* Al4AgNiIr2 (Cmmm, No. 65): PBE (remark: doubtful: it includes the strain energy of another functional's geometry) ΔE_f -0.59 eV per atom
* InAg (P-6m2, No. 187), +1.5% uniaxial strain along [11-20]: r2SCAN calculated E_gap 0.00 eV
* ordered WS0.75Se1.25 (P3m1, No. 156), +2.25% uniaxial strain along [0001]: GFN1-xTB (tight binding) strain energy E_s 1.990 meV per atom, uniaxial stress σ (positive in tension) 1.472 GPa
* NbZrHfN3 (P3m1, No. 156): PET-OMat-S (machine-learned potential) ΔE_f -1.54 eV per atom
* Cs2TiF6 (cesium hexafluorotitanate(IV)) (P-3m1, No. 164), +1.5% biaxial strain in the (0001) plane, other dimensions held: PET-OMat-S+D3(BJ) (machine-learned potential) strain energy E_s 1.619 meV per atom, average of the two in-plane principal stresses (tension taken as positive) 0.870 GPa
* Hf2Ti3C2N3 (R3m, No. 160), +2.4% biaxial strain in the (0001) plane: PET-OMat-S (machine-learned potential) strain energy E_s 19.35 meV per atom, average of the two in-plane principal stresses (tension taken as positive) 11.59 GPa
* Sc3LiNa2S6 (P2/m, No. 10), at 10 GPa: PET-MAD-S 1.6 (machine-learned potential) atomic volume 16.5 Å^3/atom
* cubic NaTaO3 (Pm-3m), +3% uniaxial strain along [001]: PBE strain energy E_s 13.23 meV per atom, uniaxial stress σ (positive in tension) 10.83 GPa
* Co2Al5 (P63/mmc): PBEsol DOS near E_F (about ±0.4 eV) 0.283 states/eV per atom
* Mo2Se3Te (Imm2): PET-MAD-S 1.6+D3(BJ) (machine-learned potential) (remark: without LO-TO splitting) top zone-centre optical mode 348 1/cm
* BiCsO3 (Pm-3m, No. 221), on the lattice of RbBiO3: PBEsol polycrystalline P-wave velocity 5.104 km s⁻¹, v_t (polycrystal) 3.015 km s⁻¹, Debye characteristic temperature from elastic data 399.4 K
* orthorhombic potassium metaniobate: GW (G0W0@PBE) calculated min. direct gap 4.064 eV